First-principles data

r2SCAN+rVV10 predicts that the reaction SiHCl3(g) → SiHCl2* + Cl* (dissociative adsorption) at two bonded surface atoms (bare Ge and bare Ge) on otherwise H-saturated Si(110) (surface supercell of 1.25 nm²) has a Si-Ge distance at the transition state (a bond that the reaction forms) of 2.79 Å, a Cl-Ge distance at the transition state (a bond that the reaction forms) of 2.49 Å, a Si-Cl distance at the transition state (a bond that the reaction breaks) of 2.23 Å and a lower bound on the transition state's imaginary frequency of 71 cm-1.